r²SCAN+rVV10 run on polar Pca2₁ ZrO₂ containing La on 6.25% of cation sites together with compensating O-site vacancies on 1.56% of O sites, (111) film at +2% biaxial strain, one quasi-random Zr30La2O63 cell finished: average effective coordination number of La = 6.6, average bond length l_av of La = 2.412 Å, average effective coordination number of Zr = 6.5, average bond length l_av of Zr = 2.151 Å, average effective coordination number of O = 3.3, average bond length l_av of O = 2.157 Å
r²SCAN+rVV10 run on monoclinic (P21/c) Hf₀.₅Zr₀.₅O₂ with La on 12.5% and Ti on 6.25% of cation sites and compensating vacancies on 3.12% of O sites, stress-free, one quasi-random Hf13Zr13La4Ti2O62 cell finished: average effective coordination number of La = 6.4, average bond length l_av of La = 2.391 Å, average effective coordination number of Hf = 6.5, average bond length l_av of Hf = 2.123 Å, average effective coordination number of Zr = 6.4, average bond length l_av of Zr = 2.138 Å
r²SCAN+rVV10 run on monoclinic (P21/c) HfO₂ with La on 12.5% and Ge on 6.25% of cation sites and compensating vacancies on 3.12% of O sites, stress-free, one quasi-random Hf26La4Ge2O62 cell (remark: the monoclinic phase is strongly distorted) finished: average effective coordination number of La = 6.4, average bond length l_av of La = 2.389 Å, average effective coordination number of Hf = 6.4, average bond length l_av of Hf = 2.119 Å, average effective coordination number of Ge = 5.3, average bond length l_av of Ge = 1.902 Å
r²SCAN+rVV10 run on lanthanum–gadolinium co-doped tetragonal ZrO₂ (P42/nmc), on 6.25% and 6.25% of cation sites respectively, with 3.12% of O sites vacant as compensation, stress-free, one quasi-random Zr28La2Gd2O62 cell finished: average effective coordination number of La = 7.8, average bond length l_av of La = 2.438 Å, average effective coordination number of Zr = 6.8, average bond length l_av of Zr = 2.158 Å, average effective coordination number of Gd = 7.5, average bond length l_av of Gd = 2.359 Å
r²SCAN+rVV10 run on non-polar orthorhombic (Pbcn) Hf0.5Zr0.5O2 with La on 6.25% of the cation sites and F on 3.12% of the anion sites, stress-free, one quasi-random Hf15Zr15La2O62F2 cell finished: average effective coordination number of La = 6.2, average bond length l_av of La = 2.374 Å, average effective coordination number of Hf = 5.8, average bond length l_av of Hf = 2.084 Å, average effective coordination number of Zr = 5.7, average bond length l_av of Zr = 2.093 Å
r²SCAN+rVV10 run on monoclinic (P21/c) Hf0.5Zr0.5O2 with La on 3.12% of the cation sites and F on 1.56% of the anion sites, stress-free, one quasi-random Zr16Hf15LaO63F cell finished: average effective coordination number of La = 6.8, average bond length l_av of La = 2.344 Å, average effective coordination number of Hf = 6.7, average bond length l_av of Hf = 2.129 Å, average effective coordination number of Zr = 6.7, average bond length l_av of Zr = 2.143 Å
r²SCAN+rVV10 run on vacancy-compensated La-doped Hf₀.₅Zr₀.₅O₂ in the antipolar Pbca structure, 6.25% La on cation sites, 1.56% V_O on O sites, clamped to the polar phase's (111) plane at +2% biaxial strain, in its own lowest orientation, one quasi-random Hf15Zr15La2O63 cell finished: average effective coordination number of La = 6.7, average bond length l_av of La = 2.418 Å, average effective coordination number of Hf = 6.7, average bond length l_av of Hf = 2.145 Å, average effective coordination number of Zr = 6.6, average bond length l_av of Zr = 2.156 Å
r²SCAN+rVV10 run on monoclinic (P21/c) HfO2 with La on 12.5% of the cation sites and Nb on 12.5% of the cation sites, stress-free, one quasi-random Hf24La4Nb4O64 cell finished: average effective coordination number of La = 6.6, average bond length l_av of La = 2.347 Å, average effective coordination number of Hf = 6.6, average bond length l_av of Hf = 2.129 Å, average effective coordination number of Nb = 5.9, average bond length l_av of Nb = 2.025 Å
r²SCAN+rVV10 run on Ruddlesden-Popper Sr4Ti3O10 with 1 La for Sr and 1 Al for Ti in 2 formula units, lowest arrangement found, stress-free, space group C2 (remark: not checked against measurements) finished: effective CN of La atoms = 11.1, largest La displacement magnitude u_max from ideal positions = 0.10 Å, mean distance between titanium and its coordinating neighbours = 1.949 Å, minimum Ti bond distance d_min = 1.917 Å, effective CN of Ti atoms = 6, largest Ti displacement magnitude u_max from ideal positions = 0.08 Å
r²SCAN+rVV10 run on HfO₂ in the tetragonal P42/nmc phase with 6.25% lanthanum and 6.25% tantalum substitution on the cation sublattice, clamped to the polar phase's (001) plane at -2% biaxial strain, in its own lowest orientation, one quasi-random Hf28La2Ta2O64 cell (remark: the tetragonal cell is distorted, and is tetragonal only on average) finished: average effective coordination number of La = 7.7, average bond length l_av of La = 2.402 Å, average effective coordination number of Hf = 6.3, average bond length l_av of Hf = 2.114 Å, average effective coordination number of Ta = 5.2, average bond length l_av of Ta = 1.957 Å
r²SCAN+rVV10 run on SrTiO₃-based perovskite alloy with 1 La on the Sr sublattice and 1 Al on the Ti sublattice per 4 formula units, lowest arrangement found, (110) film at 0% biaxial strain, space group P1 (remark: not checked against measurements; for one orientation of the dopants; its symmetry isn't settled) finished: effective CN of La atoms = 11.1, largest La displacement magnitude u_max from ideal positions = 0.09 Å, mean distance between titanium and its coordinating neighbours = 1.946 Å, minimum Ti bond distance d_min = 1.917 Å, effective CN of Ti atoms = 6, largest Ti displacement magnitude u_max from ideal positions = 0.03 Å
r²SCAN+rVV10 run on SrTiO₃-based perovskite alloy with 1 Mg on the Ti sublattice and 2 La on the Sr sublattice per 4 formula units, lowest arrangement found, stress-free, space group P1 (remark: not checked against measurements) finished: effective CN of La atoms = 9.5, largest La displacement magnitude u_max from ideal positions = 0.15 Å, mean distance between titanium and its coordinating neighbours = 1.948 Å, minimum Ti bond distance d_min = 1.852 Å, effective CN of Ti atoms = 5.8, largest Ti displacement magnitude u_max from ideal positions = 0.08 Å
r²SCAN+rVV10 run on tetragonal (P42/nmc) ZrO2 with La on 12.5% of the cation sites and compensating vacancies on 3.12% of the O sites, with the dopants filling adjacent cation planes in turn, normal to the polar phase's c axis, stress-free, Zr28La4O62 cell (remark: the tetragonal cell is distorted, and is tetragonal only on average) finished: average effective coordination number of La = 7.3, average bond length l_av of La = 2.437 Å, average effective coordination number of Zr = 6.6, average bond length l_av of Zr = 2.150 Å, average effective coordination number of O = 3.3, average bond length l_av of O = 2.166 Å
r²SCAN+rVV10 run on polar orthorhombic (Pca2_1) Hf₀.₅Zr₀.₅O₂, La on 6.25% of cation sites, Ge on 3.12% of cation sites, compensating O vacancies on 1.56% of O sites, stress-free, one quasi-random Zr15Hf14La2GeO63 cell finished: average effective coordination number of La = 6.9, average bond length l_av of La = 2.391 Å, average effective coordination number of Hf = 6.5, average bond length l_av of Hf = 2.127 Å, average effective coordination number of Zr = 6.6, average bond length l_av of Zr = 2.145 Å
r²SCAN+rVV10 run on lanthanum–silicon co-doped tetragonal ZrO₂ (P42/nmc), on 6.25% and 3.12% of cation sites respectively, with 1.56% of O sites vacant as compensation, stress-free, one quasi-random Zr29La2SiO63 cell finished: average effective coordination number of La = 7.9, average bond length l_av of La = 2.424 Å, average effective coordination number of Zr = 6.6, average bond length l_av of Zr = 2.150 Å, average effective coordination number of Si = 4.0, average bond length l_av of Si = 1.667 Å
r²SCAN+rVV10 run on polar orthorhombic (Pca2_1) HfO₂, La on 6.25% of cation sites, Sc on 6.25% of cation sites, compensating O vacancies on 3.12% of O sites, stress-free, one quasi-random Hf28La2Sc2O62 cell finished: average effective coordination number of La = 6.3, average bond length l_av of La = 2.395 Å, average effective coordination number of Hf = 6.5, average bond length l_av of Hf = 2.125 Å, average effective coordination number of Sc = 6.8, average bond length l_av of Sc = 2.165 Å
r²SCAN+rVV10 run on ZrO₂ + 3.12 at.% La + 3.12 at.% Ta (cation basis), orthorhombic Pbca, antipolar, stress-free, one quasi-random Zr30LaTaO64 cell finished: average effective coordination number of La = 6.9, average bond length l_av of La = 2.375 Å, average effective coordination number of Zr = 6.8, average bond length l_av of Zr = 2.150 Å, average effective coordination number of Ta = 6.7, average bond length l_av of Ta = 2.051 Å
r²SCAN+rVV10 run on lanthanum–titanium co-doped tetragonal ZrO₂ (P42/nmc), on 6.25% and 3.12% of cation sites respectively, with 1.56% of O sites vacant as compensation, stress-free, one quasi-random Zr29La2TiO63 cell finished: average effective coordination number of La = 7.8, average bond length l_av of La = 2.430 Å, average effective coordination number of Zr = 6.6, average bond length l_av of Zr = 2.152 Å, average effective coordination number of Ti = 4.3, average bond length l_av of Ti = 1.881 Å
r²SCAN+rVV10 run on P42/nmc tetragonal Hf₀.₅Zr₀.₅O₂, La on 12.5% of cation sites, compensating O vacancies on 3.12% of O sites, clamped to the polar phase's (111) plane at -2% biaxial strain, in its own lowest orientation, one quasi-random Hf14Zr14La4O62 cell (remark: the tetragonal cell is distorted, and is tetragonal only on average) finished: average effective coordination number of La = 7.6, average bond length l_av of La = 2.442 Å, average effective coordination number of Hf = 6.6, average bond length l_av of Hf = 2.130 Å, average effective coordination number of Zr = 6.7, average bond length l_av of Zr = 2.147 Å
r²SCAN+rVV10 run on monoclinic P21/c Hf₀.₅Zr₀.₅O₂ co-doped with La (6.25%) and P (6.25%) on the cation sublattice, stress-free, one quasi-random Hf14Zr14La2P2O64 cell finished: average effective coordination number of La = 6.2, average bond length l_av of La = 2.366 Å, average effective coordination number of Hf = 6.3, average bond length l_av of Hf = 2.113 Å, average effective coordination number of Zr = 6.5, average bond length l_av of Zr = 2.137 Å
r²SCAN+rVV10 run on Pbcn-phase HfO₂ supercell with substitutional doping of 3.12 La per 100 cations and 1.56 F per 100 anions, stress-free, one quasi-random Hf31LaO63F cell finished: average effective coordination number of La = 5.9, average bond length l_av of La = 2.344 Å, average effective coordination number of Hf = 5.8, average bond length l_av of Hf = 2.082 Å, average effective coordination number of O = 2.9, average bond length l_av of O = 2.083 Å
r²SCAN+rVV10 run on non-polar orthorhombic (Pbcn) HfO2 with La on 3.12% of the cation sites, Gd on 3.12% of the cation sites and compensating vacancies on 1.56% of the O sites, stress-free, one quasi-random Hf30LaGdO63 cell finished: average effective coordination number of La = 5.5, average bond length l_av of La = 2.378 Å, average effective coordination number of Hf = 5.7, average bond length l_av of Hf = 2.078 Å, average effective coordination number of Gd = 5.9, average bond length l_av of Gd = 2.273 Å
r²SCAN+rVV10 run on (111) superlattice composed of the perovskites SrTiO₃ and LaScO₃, 2 and 2 cation planes in turn, stress-free, space group P1 (remark: not checked against measurements) finished: effective CN of La atoms = 7.7, largest La displacement magnitude u_max from ideal positions = 0.22 Å, mean distance between titanium and its coordinating neighbours = 1.960 Å, minimum Ti bond distance d_min = 1.870 Å, effective CN of Ti atoms = 5.8, largest Ti displacement magnitude u_max from ideal positions = 0.10 Å
r²SCAN+rVV10 run on monoclinic P21/c HfO₂ co-doped with La (12.5%) and W (6.25%) on the cation sublattice, stress-free, one quasi-random Hf26La4W2O64 cell (remark: the monoclinic phase is strongly distorted) finished: average effective coordination number of La = 6.8, average bond length l_av of La = 2.395 Å, average effective coordination number of Hf = 6.1, average bond length l_av of Hf = 2.109 Å, average effective coordination number of W = 5.6, average bond length l_av of W = 1.906 Å